With r2SCAN, we obtain for an O vacancy near the interface of orthorhombic HfO2(100) on amorphous SiO2 (1.8 Å into the orthorhombic HfO2 from interface 2, at a site bonded to 3 Hf) (remark: one site in one model; a metastable level in HSE06; not converged with the cell's size; the same calculation in HSE06 missed its lab check) a trap energy above the o-HfO2 valence band maximum, 0/-1 transition of 4.33 eV and a trap energy above the o-HfO2 valence band maximum, -1/-2 transition of 4.20 eV.